hybrid DFT (HSE06) predicts that Ge1 In2 N4 Zn1 (#81) has a calculated band-gap energy of 1.13 eV.
hybrid DFT (HSE06) predicts that the magnesium manganese nitride Mg2MnN2 (#139) has a calculated band-gap energy of 0.40 eV.
hybrid DFT (HSE06) gives vanadium(II) sulfide (VS) (#194) a calculated band-gap energy of 2.67 eV.
r2SCANh predicts that Ag10 F1 O16 P4 Ru1 (#5) has a calculated band-gap energy of 1.59 eV.
hybrid DFT (HSE06) gives lutetium molybdate (Lu2Mo3O12) (#113) a calculated band-gap energy of 4.98 eV.
hybrid DFT (HSE06) predicts that Cs1 Ga1 In2 Te3 Th3 (#71) has a calculated band-gap energy of 0.00 eV.
DFT (r2SCAN) predicts that InSnTe3 (R3m) has a calculated band-gap energy of 0.00 eV.
DD-RSH-CAM with spin-orbit coupling predicts that Ca2 Li2 Mg1 Sn2 Te6 (#160) has a calculated band-gap energy of 1.00 eV.